Calculated properties

rev-vdW-DF2 predicts that substitutional Rh at the Ru site 1.3 Å below the Al-terminated RuAl(100) surface (remark: this method missed its lab check on pure metals) has an E_sub (Rh replacing Ru, solid Rh and Ru as references) of -0.89 eV and a segregation energy relative to the equivalent site 4.3 Å below the surface (negative if this site is favored) of 0.15 eV.

BEEF-vdW on rescaled rev-vdW-DF2 geometries predicts that Cl in place of one Co atom 0.2 Å below the Al/Co-terminated CoAl(110) surface (Cl relaxes off the site) (remark: the same calculation in rev-vdW-DF2 missed its lab check on pure metals) has a substitutional defect formation energy E_f (Cl source: gaseous HCl − ½ H2, Co sink: ferromagnetic solid Co) of -0.79 eV and a segregation energy relative to the equivalent site 4.1 Å below the surface (negative if this site is favored) of -5.99 eV.

RPBE on rescaled rev-vdW-DF2 geometries gives one As atom filling a monovacancy 3.7 Å beneath the Cu(110) surface (remark: the same calculation in rev-vdW-DF2 missed its lab check on pure metals) an energy change on replacing one copper atom with arsenic drawn from gaseous AsH3 less 3/2 H2, the removed atom going to solid copper of -0.07 eV.

r²SCAN+rVV10 on rescaled rev-vdW-DF2 geometries predicts that Hf substituting for one Si atom at a depth of 2.5 Å in Ni/Si-terminated NiSi(111) (indices refer to a cell with b < a < c) (remark: the same calculation in rev-vdW-DF2 missed its lab check on pure metals) has an E_sub (Hf replacing Si, solid Hf and Si as references) of 0.16 eV and a segregation energy relative to the equivalent site 4.9 Å below the surface (negative if this site is favored) of -0.37 eV.

RPBE on rescaled rev-vdW-DF2 geometries predicts that one C atom filling a single Si vacancy in the top atomic layer of the Si-terminated (10-12) facet of NbSi2 (C shifts off the site during geometry optimization) (remark: the same calculation in rev-vdW-DF2 missed its lab check on pure metals) has a C-on-Si formation energy E_form (chemical potentials: gas-phase CH4 − 2 H2 for C, elemental solid for Si) of 3.29 eV and a segregation energy relative to the equivalent site 4.1 Å below the surface (negative if this site is favored) of -1.34 eV.

RPBE on r²SCAN geometries gives amorphous Ir45Ta55 with one Ir atom replaced by Rh (site average) (remark: not checked against measurements; a learned potential made the glass; only 2 sites gave a value) a substitution energy relative to bulk Rh and bulk Ir of 0.12 eV.

r²SCAN+rVV10 on rescaled rev-vdW-DF2 geometries gives a substitutional Sn atom in the top layer of W(110) (remark: the same calculation in rev-vdW-DF2 missed its lab check on pure metals) an impurity formation energy E_form for Sn in place of W, relative to the elemental solids α-Sn and W of -1.41 eV and a segregation energy relative to the equivalent site 4.4 Å below the surface (negative if this site is favored) of -3.17 eV.

BEEF-vdW on rescaled rev-vdW-DF2 geometries gives S_Al in Al3Sc(111) (top surface layer, Al/Sc-terminated) (remark: the same calculation in rev-vdW-DF2 missed its lab check on pure metals; metastable, as the impurity lies lower away from the site) a substitution energy ΔE_sub (S reservoir: H2S gas minus H2, Al reservoir: solid Al) of -0.99 eV and a segregation energy relative to the equivalent site 4.9 Å below the surface (negative if this site is favored) of -1.35 eV.

r²SCAN+rVV10 on rescaled rev-vdW-DF2 geometries gives a single Al-for-Ti substitution 1.8 Å under the terminating Si plane of C54 TiSi2(111) (a < b < c setting) (remark: the same calculation in rev-vdW-DF2 missed its lab check on pure metals; the clean surface is partly reconstructed) an E_sub (Al replacing Ti, solid Al and Ti as references) of 2.71 eV and a segregation energy relative to the equivalent site 4.7 Å below the surface (negative if this site is favored) of -0.41 eV.

BEEF-vdW on rescaled rev-vdW-DF2 geometries gives Ti in place of one Rh atom 1.2 Å below the Rh(110) surface (remark: the same calculation in rev-vdW-DF2 missed its lab check on pure metals) an E_sub (Ti replacing Rh, solid Ti and Rh as references) of -2.59 eV and a segregation energy relative to the equivalent site 5.2 Å below the surface (negative if this site is favored) of -0.13 eV.

RPBE on rescaled rev-vdW-DF2 geometries gives one Mo atom filling a monovacancy 4.6 Å beneath the Pt(111) surface (remark: the same calculation in rev-vdW-DF2 missed its lab check on pure metals) an E_sub (Mo replacing Pt, solid Mo and Pt as references) of -1.76 eV.

RPBE on rescaled rev-vdW-DF2 geometries predicts that substitutional I at the Al site 5.5 Å below the Al-terminated γ-TiAl(110) surface (Miller indices in the 4-atom cell setting) (remark: the same calculation in rev-vdW-DF2 missed its lab check on pure metals) has a substitution energy of I for Al (I referenced to gas-phase HI minus ½ H2, Al to solid Al) of 2.98 eV.

rev-vdW-DF2 predicts that substitutional Ni at the Ti site 4.0 Å below the Al-terminated Al3Ti(110) surface (remark: this method missed its lab check on pure metals) has a substitutional formation energy referenced to ferromagnetic solid Ni and to solid Ti of 0.84 eV.

RPBE on rescaled rev-vdW-DF2 geometries predicts that one B atom filling a monovacancy 2.2 Å beneath the Nb(110) surface (remark: the same calculation in rev-vdW-DF2 missed its lab check on pure metals) has an energy change on replacing one niobium atom with boron drawn from gaseous BH3 less 3/2 H2, the removed atom going to solid niobium of 0.15 eV and a segregation energy relative to the equivalent site 4.6 Å below the surface (negative if this site is favored) of -0.33 eV.

r2SCAN predicts that amorphous Ta2N with one Ta atom replaced by Re (site average) (remark: not checked against measurements; a learned potential made the glass) has a substitution energy relative to bulk Re and bulk Ta of 1.36 eV.

BEEF-vdW on rescaled rev-vdW-DF2 geometries predicts that one Cu atom replacing one Si atom 4.4 Å under the Si-terminated (112) face of MoSi2 in its tetragonal form (remark: the same calculation in rev-vdW-DF2 missed its lab check on pure metals) has an E_sub (Cu replacing Si, solid Cu and Si as references) of 1.77 eV.

BEEF-vdW on rescaled rev-vdW-DF2 geometries gives one Ga atom filling a monovacancy 2.2 Å beneath the Ta(110) surface (remark: the same calculation in rev-vdW-DF2 missed its lab check on pure metals) an energy change on replacing one tantalum atom with gallium drawn from gaseous GaH3 less 3/2 H2, the removed atom going to solid tantalum of -1.20 eV and a segregation energy relative to the equivalent site 4.6 Å below the surface (negative if this site is favored) of 0.33 eV.

RPBE on rescaled rev-vdW-DF2 geometries gives F substituted for one Ta atom 0.6 Å beneath the N-terminated (10-11) surface of ε-TaN (F shifts off the site during geometry optimization) (remark: the same calculation in rev-vdW-DF2 missed its lab check on pure metals; metastable, as the impurity lies over 1 eV lower away from the site) a substitution energy of F for Ta (F referenced to gas-phase HF minus ½ H2, Ta to solid Ta) of 0.11 eV.

RPBE on rescaled rev-vdW-DF2 geometries predicts that a substitutional P atom in the top layer of Mo(100) (remark: the same calculation in rev-vdW-DF2 missed its lab check on pure metals; metastable, as the impurity lies lower away from the site) has an energy change on replacing one molybdenum atom with phosphorus drawn from gaseous PH3 less 3/2 H2, the removed atom going to solid molybdenum of -1.89 eV and a segregation energy relative to the equivalent site 4.6 Å below the surface (negative if this site is favored) of -2.55 eV.

r²SCAN+rVV10 on rescaled rev-vdW-DF2 geometries predicts that Ni in place of one Si atom in the top plane of the Si-terminated NiSi2(111) surface (Ni relaxes off the site) (remark: the same calculation in rev-vdW-DF2 missed its lab check on pure metals) has a substitutional formation energy referenced to ferromagnetic solid Ni and to solid Si of 0.77 eV and a segregation energy relative to the equivalent site 4.6 Å below the surface (negative if this site is favored) of 1.11 eV.

RPBE on rescaled rev-vdW-DF2 geometries gives one Cl atom filling a monovacancy 2.3 Å beneath the Pd(111) surface (remark: the same calculation in rev-vdW-DF2 missed its lab check on pure metals) a substitution energy of Cl for Pd (Cl referenced to gas-phase HCl minus ½ H2, Pd to solid Pd) of 2.56 eV and a segregation energy relative to the equivalent site 4.5 Å below the surface (negative if this site is favored) of 0.01 eV.

BEEF-vdW on rescaled rev-vdW-DF2 geometries gives one F atom filling a monovacancy 3.8 Å beneath the Ir(100) surface (remark: the same calculation in rev-vdW-DF2 missed its lab check on pure metals; the real surface reconstructs, unlike this one) a substitution energy of F for Ir (F referenced to gas-phase HF minus ½ H2, Ir to solid Ir) of 4.34 eV.

BEEF-vdW on rescaled rev-vdW-DF2 geometries gives substitutional As on one Si site 0.4 Å below the Si-terminated TaSi2(10-12) surface (remark: the same calculation in rev-vdW-DF2 missed its lab check on pure metals) an energy change on replacing one silicon atom with arsenic drawn from gaseous AsH3 less 3/2 H2, the removed atom going to solid silicon of -1.50 eV and a segregation energy relative to the equivalent site 4.2 Å below the surface (negative if this site is favored) of -1.37 eV.

PBEsol on r²SCAN geometries predicts that amorphous Ti47N33O20 with one Ti atom replaced by Ag (site average) (remark: not checked against measurements; a learned potential made the glass) has a substitution energy relative to bulk Ag and bulk Ti of 4.79 eV.

BEEF-vdW on rescaled rev-vdW-DF2 geometries gives a single Ti-for-Co substitution 0.1 Å under the mixed Co–Si termination of CoSi(100) (remark: the same calculation in rev-vdW-DF2 missed its lab check on pure metals; the clean slab may be magnetic) an E_sub (Ti from Ti(s), Co to FM Co(s)) of 0.35 eV.

PBEsol on r²SCAN geometries gives Cu on Zr's site in amorphous Ni50Zr50 (mean over sites) (remark: not checked against measurements; a learned potential made the glass; only 2 sites gave a value) a substitution energy relative to bulk Cu and bulk Zr of 0.42 eV.

BEEF-vdW on rescaled rev-vdW-DF2 geometries predicts that one O atom filling a single Si vacancy in the top atomic layer of the Si-terminated (111) facet of CoSi2 (O shifts off the site during geometry optimization) (remark: the same calculation in rev-vdW-DF2 missed its lab check on pure metals; the thin clean slab is slightly more stable with its upper planes slid) has a substitution energy ΔE_sub (O reservoir: H2O gas minus H2, Si reservoir: solid Si) of 1.39 eV.

r²SCAN+rVV10 on rescaled rev-vdW-DF2 geometries gives substitutional N at the Cu site 1.0 Å below the Al-terminated θ-CuAl2(001) surface (N shifts off the site during geometry optimization) (remark: the same calculation in rev-vdW-DF2 missed its lab check on pure metals; metastable, as a structure with a displaced host atom lies lower) an energy change on replacing one copper atom with nitrogen drawn from gaseous NH3 less 3/2 H2, the removed atom going to solid copper of 0.22 eV.

RPBE on rescaled rev-vdW-DF2 geometries predicts that substitutional S at the Pt site 1.0 Å below the Si-terminated PtSi(011) surface (unit cell with b < a < c, S leaves the site during geometry optimization) (remark: the same calculation in rev-vdW-DF2 missed its lab check on pure metals) has a substitution energy ΔE_sub (S reservoir: H2S gas minus H2, Pt reservoir: solid Pt) of 0.72 eV and a segregation energy relative to the equivalent site 4.0 Å below the surface (negative if this site is favored) of -2.60 eV.

RPBE on rescaled rev-vdW-DF2 geometries gives a single F-for-Si substitution 0.7 Å under the mixed Si–Ti termination of TiSi(210) (axes b < c < a, F relaxes off the site) (remark: the same calculation in rev-vdW-DF2 missed its lab check on pure metals) a substitution energy of F for Si (F referenced to gas-phase HF minus ½ H2, Si to solid Si) of 0.73 eV and a segregation energy relative to the equivalent site 5.0 Å below the surface (negative if this site is favored) of -1.04 eV.

r2SCAN gives amorphous Ta36Si14N50 with one Ta atom replaced by Bi (site average) (remark: not checked against measurements; a learned potential made the glass; the glass settled further at some sites; only 1 site gave a value) a substitution energy relative to bulk Bi and bulk Ta of 4.61 eV.

r2SCAN gives amorphous Ru50Ta50 with one Ta atom replaced by Rh (site average) (remark: not checked against measurements; a learned potential made the glass; only 2 sites gave a value) a substitution energy relative to bulk Rh and bulk Ta of -0.11 eV.